We ran r2SCAN on Ag substituting for Sc at the Σ5 (210)[001] symmetric tilt grain boundary in L12 Al3Sc (most stable site, one solute atom per 1.12 nm²) and found that its r_min(Ag–Al) measured from the solute is 2.60 Å, its r_min(Ag–Sc) measured from the solute is 2.92 Å and its Voronoi polyhedral volume of the Ag solute atom is 17.9 Å^3.